DFT results

r²SCAN+rVV10 gives the reaction OH(surface) + 1/2 Br2(g) → Br(surface) + 1/2 O2(g) + 1/2 H2(g) on hydroxylated anatase TiO2(001), with 4.7 terminal OH per nm², after replacing 0.8 OH per nm² by Br (1.28 nm² cell) (remark: not checked against measurements; a rebuilt layer, which a real surface needn't reach) a mean energy change of the reaction on going from zero to this coverage of 1.86 eV. rev-vdW-DF2//r²SCAN+rVV10 predicts that the reaction HCl(g) → HCl(surface, split or whole) on hydroxylated α-Al2O3(0001) (15.3 nm⁻² bridging OH) with 2.9 nm⁻² adsorbed HCl (1.37 nm² cell) (remark: not checked against measurements) has a mean energy change of the reaction on going from zero to this coverage of -0.75 eV and an average ΔE of reaction over the coverage range from 1.5 per nm² to the present coverage of -0.62 eV.